DFT results

With DFT (r2SCAN), we obtain for La12Co6Ni (Im-3) an average spin moment per Co atom including induced moments of 0.60 Bohr magnetons.
Calculations on a Ti monovacancy in Y4Ti3GeO14 (R-3m) with hybrid DFT (HSE06) yield a trap level E_t − E_v (3+/4+) of 0.79 eV.
Calculations on Al2VO5 (Cmcm) with r²SCAN+U yield a Curie transition temperature of 12 K, a mean-field critical temperature of 26 K, a Θ_CW of 26 K, a magnon energy bandwidth of 27 meV, a magnon stiffness of 21 meV Å² and an exchange stiffness of 0.10 pJ/m.
With DFT (r2SCAN), we obtain for a Mg2Er contact to GaN(000-1) an areal energy density of the interface of -0.63 J m-2.
Calculations on the 193Ir Mössbauer spectrum of Ir2Pd3 (R-3m) with DFT (r2SCAN) yield an Ir quadrupole splitting of 0.75 mm/s, an EFG V_zz (Ir) of 4.84 ×10²¹ V/m² and an EFG asymmetry (Ir) of 0.00.
With r²SCAN+rVV10, we obtain for Sr4PSe2 (Cmcm) a net spin moment of 0.00 μB/atom.
With DFT (r2SCAN), we obtain for NbN on AlN(0001) an areal energy density of the interface of 0.58 J m-2.
With DFT (r2SCAN), we obtain for Ca2NbO4 (Pbam) a m*_DOS (electrons) of 11 m_0, a CB effective density of states at 300 K of 8.6e+20 cm⁻³, an energy of the next conduction band above the lowest one of 0.00 eV, a hole effective mass m_p* of 9.1 m_0, a hole DOS effective mass of 19 m_0 and a 300 K effective density of valence-band states N_V of 2.1e+21 cm⁻³.
Calculations on BaVS3 (Cc) with DFT (r2SCAN) yield a V atomic magnetic moment μ(V) of 0.90 Bohr magnetons.
With DFT (r2SCAN), we obtain for KF5 (P-1) an average volume per atom of 15.7 Å³ per atom.
Calculations on the 193Ir Mössbauer spectrum of CoIrGe4 (P4/mmm) with DFT (r2SCAN) yield an Ir quadrupole splitting of -0.82 mm/s, an EFG V_zz (Ir) of -5.29 ×10²¹ V/m² and an EFG asymmetry (Ir) of 0.00.
With r²SCAN+SOC, we obtain for Ag3(PF6)F2 (C222) (remark: The holes are so heavy that they may hop rather than move in bands, which the calculation assumes) an intrinsic electrical conductivity in the a direction divided by the relaxation time at 900 K of 0.00020 ×10¹⁸ per Ω m s, an intrinsic electrical conductivity in the b direction divided by the relaxation time at 900 K of 0.00025 ×10¹⁸ per Ω m s and an intrinsic c-axis conductivity per unit relaxation time (σ_c/τ) at T = 900 K of 0.00010 ×10¹⁸ per Ω m s.
With r²SCAN+rVV10, we obtain for Li3NpCl8 (R-3m) an average Bader charge of Li of 0.91 e, an average Bader charge of Np of 2.37 e and an average Bader charge of Cl of -0.64 e.
Calculations on the 197Au Mössbauer parameters of PtCu2Au (P4/mmm) with DFT (r2SCAN) yield an Au quadrupole splitting of 1.76 mm/s, an EFG V_zz (Au) of 16.6 ×10²¹ V/m² and an EFG asymmetry (Au) of 0.00.
Calculations on Cu2HgGeTe2S2 (Fmm2) with HSE06+SOC yield an undoped Seebeck coefficient at 300 K in the density-of-states scattering model of -582 uV/K, an undoped Seebeck coefficient at 600 K in the density-of-states scattering model of -353 uV/K and an undoped Seebeck coefficient at 900 K in the density-of-states scattering model of -261 uV/K.
Calculations on CuVTe2 (P21/m) with DFT (r2SCAN) yield a magnon stiffness of 314 meV Å² and an exchange stiffness of 2.7 pJ/m.
With r²SCAN+SOC, we obtain for Fe2NiPd9 (P4/mmm) a MAE density of -0.87 MJ/m³ and a magnetocrystalline anisotropy energy of -0.31 meV per magnetic atom.
With r²SCAN+rVV10, we obtain for Bi(0001) on LiCl(110) (rock salt structure) an interface spacing of 3.06 angstrom.
Calculations on Sn on Bi's site in ZrCoBi (F-43m) with hybrid DFT (HSE06) yield a trap level E_t − E_v (-/0) of 0.48 eV and a trap depth E_c − E_t (-/0) of 0.83 eV.
Calculations on Co2NiPt (Pmma) with r²SCAN+SOC yield an orbital contribution to the Ni magnetic moment with spins oriented along the a axis of 0.026 Bohr magnetons, an orbital contribution to the Pt magnetic moment with spins oriented along the a axis of 0.106 Bohr magnetons, a local orbital moment on Ni for spin quantisation along the c axis of 0.009 Bohr magnetons and a local orbital moment on Pt for spin quantisation along the c axis of 0.104 Bohr magnetons.
With HSE06+SOC, we obtain for p-type carriers in BaBiNbO6 (P-31c) (remark: The holes are so heavy that they may hop rather than move in bands, which the calculation assumes) a peak relaxation-time-normalized power factor at 300 K of 10 ×10¹⁰ W/(m K² s), a peak relaxation-time-normalized power factor at 600 K of 15 ×10¹⁰ W/(m K² s) and a peak relaxation-time-normalized power factor at 900 K of 16 ×10¹⁰ W/(m K² s).
With r²SCAN with HSE06 band edges, we obtain for Mo at the vanadium position in scheelite-type LuVO4 (I41/a) (at the allowed chemical potentials that minimize its formation energy) (remark: further charges may be stable) a defect formation energy at the valence band maximum (q = +1) of -3.22 eV and a defect formation energy at the valence band maximum (q = 0) of 0.01 eV.
With r²SCAN+SOC, we obtain for Y2Co3Al (P63/mmc) a MAE density of -0.47 MJ/m³ and a magnetocrystalline anisotropy energy of -0.098 meV per magnetic atom.
Calculations on p-type carriers in Cu3GaAl2Se6 (C2) with r²SCAN+SOC (remark: The undoped crystal's own electrons and holes change the coefficient by 10 μV/K or more up to 10¹⁸ per cm³ at 900 K, and the second set's often at heavier doping and lower temperature too. Those values hang on the gap, and on giving electrons and holes the same relaxation time. r2SCAN usually makes a gap too narrow. HSE06 gives these bands a gap of 1.87 eV) yield a max. power factor/τ (Seebeck magnitude ≥ 100 μV/K, T = 300 K) of 11 ×10¹⁰ W/(m K² s).